Calculated properties

According to r2SCAN+rVV10, LiAs (lithium monoarsenide) (P2_1/c, no. 14) has a theoretical density of 3.82 g/cc, a decomposition energy (negative if stable) of -15 meV/atom and an energy of cohesion of 2.91 eV/atom. In experiments on LiAs (P21/c), the density is 3.77 g/cm³ (monoclinic, X-ray).
According to r2SCAN, LaAlSi (I41md) has a theoretical density of 4.68 g/cc, a decomposition energy (negative if stable) of -56 meV/atom, an energy of cohesion of 4.81 eV/atom and a Fermi-level density of states of 0.11 per eV per atom.
At the r2SCAN level, Pb3(BO3)2 (C2/m, no. 12) shows a theoretical density of 7.27 g/cc, a decomposition energy (negative if stable) of 23 meV/atom and an energy of cohesion of 5.33 eV/atom.
At the r2SCAN+rVV10 level, Ag3MnF7 (P4/mnc, no. 128) shows a theoretical density of 5.88 g/cc, a decomposition energy (negative if stable) of 15 meV/atom and an energy of cohesion of 3.64 eV/atom.
At the r2SCAN level, Pd6Pt3Ga (P2_1/m, no. 11) shows a theoretical density of 14.43 g/cc, a decomposition energy (negative if stable) of 14 meV/atom, an energy of cohesion of 4.66 eV/atom and a Fermi-level density of states of 1.10 per eV per atom.
At the r2SCAN level, V3Zn2N (P4_132, no. 213) shows a theoretical density of 7.13 g/cc, a decomposition energy (negative if stable) of -40 meV/atom, an energy of cohesion of 4.27 eV/atom and a Fermi-level density of states of 0.27 per eV per atom.
According to r2SCAN, SrPdTl2 (Cmcm, no. 63) has a theoretical density of 9.68 g/cc, a decomposition energy (negative if stable) of -27 meV/atom, an energy of cohesion of 3.00 eV/atom and a Fermi-level density of states of 0.53 per eV per atom.
According to r2SCAN, holmium orthoaluminate perovskite has a theoretical density of 7.92 g/cc and a decomposition energy (negative if stable) of -6 meV/atom.
According to r2SCAN+rVV10, Mg2BN2Br (C2/c, no. 15) has a theoretical density of 3.03 g/cc, a decomposition energy (negative if stable) of 10 meV/atom and an energy of cohesion of 4.79 eV/atom. Experiment gives Mg2BN2Br (monoclinic) a density of 3.004 g/cm³ (powder, X-ray density).
According to r2SCAN, Ba2MgB6O12 (R-3, no. 148) has a theoretical density of 3.84 g/cc, a decomposition energy (negative if stable) of -1 meV/atom and an energy of cohesion of 6.53 eV/atom.
At the r2SCAN level, ThIr2Si2 (P4/nmm, no. 129) shows a theoretical density of 12.89 g/cc, a decomposition energy (negative if stable) of -95 meV/atom, an energy of cohesion of 7.07 eV/atom and a Fermi-level density of states of 0.53 per eV per atom.
At the r2SCAN level, K4OsO4 (C2/m, no. 12) shows a theoretical density of 3.99 g/cc, a decomposition energy (negative if stable) of 11 meV/atom and an energy of cohesion of 4.01 eV/atom.
At the r2SCAN level, Ba5(BO3)3Cl (C222_1, no. 20) shows a theoretical density of 4.82 g/cc, a decomposition energy (negative if stable) of -14 meV/atom and an energy of cohesion of 6.14 eV/atom.
At the r2SCAN level, Ruddlesden-Popper SrLa2Al2O7 (I4/mmm, no. 139) shows a theoretical density of 6.10 g/cc, a decomposition energy (negative if stable) of 8 meV/atom and an energy of cohesion of 6.57 eV/atom.
According to r2SCAN, CdNi4O8 (R-3m, no. 166) has a theoretical density of 5.22 g/cc, a decomposition energy (negative if stable) of 4 meV/atom, an energy of cohesion of 4.30 eV/atom and a Fermi-level density of states of 0.07 per eV per atom.
At the r2SCAN level, α-Cs2MoO4 (Pnma) shows a theoretical density of 4.35 g/cc, a decomposition energy (negative if stable) of -165 meV/atom and an energy of cohesion of 4.91 eV/atom. In experiments on it, the density is 4.38 g/cm³ (orthorhombic, 298 K).